formula  symmetry  theory  result
Zr5Si2Te  I4/mcm  r2SCAN  number of 5p electrons per tellurium atom in filled states 4.1; occupied Te 5p band center relative to the Fermi level -4.87 eV
NbW14Mo  Cmmm  r2SCAN  N_4d(EF) of Nb in states/(eV·Nb atom) 0.28; N_5d(EF) of W in states/(eV·W atom) 0.28; N_4d(EF) of Mo in states/(eV·Mo atom) 0.33